Computed values

At the SCAN level, wurtzite cadmium telluride in P6$_{3}$mc (+0.5% [0001] uniaxial strain) shows an E$_{strained}$ − E$_{unstrained}$ of 0.159 meV/atom and a tension-positive uniaxial stress of 0.323 GPa.
At the MACE-MPA-0 (machine-learned potential) level, Al$_{5}$Ti$_{3}$ in Pmmm shows an atomic volume of 16.0 A^3/atom.